Computed values

- tetragonal MgPd6Sb [P4/mmm, tetragonal], (201) facet: r²SCAN surface energy γ 1.25 J/m^2
- orthorhombic Tm2S3 [Pnma, orthorhombic], (101) facet: r2SCAN+rVV10 surface energy γ 0.65 J/m^2
- trigonal Sc2HfN3 [P-3m1, trigonal], (10-12) facet: r²SCAN surface energy γ 1.52 J/m^2
- monoclinic CaNb4O8 [Cm, monoclinic], (111) facet: r²SCAN surface energy γ 0.73 J/m^2
- PbFCl-type BaClF, (001) facet: r²SCAN surface energy γ 0.24 J/m^2
- hexagonal NdPt3Al2 [P6/mmm, hexagonal], (10-10) facet: r²SCAN surface energy γ 1.74 J/m^2
- CrGa2 [P4/mmm], (110) surface: r²SCAN (remark: perhaps lowered by a distortion) surface energy γ 1.32 J/m^2
- cubic Zr3InN [Pm-3m, cubic], (211) facet: r²SCAN surface energy γ 1.73 J/m^2
- hexagonal ZrSn2 [P6222, hexagonal], (11-21) facet: r²SCAN surface energy γ 1.11 J/m^2
- cubic Zr4Rh2N [Fd-3m, cubic], (210) facet: r²SCAN surface energy γ 2.13 J/m^2
- orthorhombic Nb5InC2 [Immm, orthorhombic], (013) facet: r²SCAN surface energy γ 2.14 J/m^2
- chalcopyrite CdGeAs2, (110) facet: r²SCAN surface energy γ 0.57 J/m^2
- tetragonal KPt4Ge2 [P42/mnm, tetragonal], (211) facet: r2SCAN+rVV10 surface energy γ 1.17 J/m^2
- Sc2Mo3O12 [Pbcn], (100) surface: r²SCAN surface energy γ 0.37 J/m^2
- hexagonal ScMgIn [P63/mmc, hexagonal], (0001) facet: r²SCAN surface energy γ 1.09 J/m^2
- realgar (As4S4) [P21/c, monoclinic], (10-2) facet: r2SCAN+rVV10 surface energy γ 0.17 J/m^2
- trigonal CaGe4O9 [P321, trigonal], (21-31) facet: r²SCAN (remark: perhaps lowered by a distortion) surface energy γ 1.09 J/m^2
- hexagonal Sc2MgO [P63/mmc, hexagonal], (10-12) facet: r²SCAN surface energy γ 1.11 J/m^2
- hexagonal Ac4Pt3Te [P63/mmc, hexagonal], (10-13) facet: r²SCAN surface energy γ 0.87 J/m^2
- monoclinic AgCu16Hg8Si7Te24S8 [Cm, monoclinic], (20-1) facet: r2SCAN+rVV10 surface energy γ 0.47 J/m^2
- hexagonal Rh2Ge3 [P63/mmc, hexagonal], (10-11) facet: r²SCAN surface energy γ 1.20 J/m^2
- ScMo [Fd-3m], (331) surface: r²SCAN surface energy γ 1.47 J/m^2
- tetragonal Mg3CuAu4 [P4/mmm, tetragonal], (103) facet: r²SCAN surface energy γ 1.01 J/m^2
- tetragonal Nb2B [I4/mcm, tetragonal], (103) facet: r²SCAN surface energy γ 2.94 J/m^2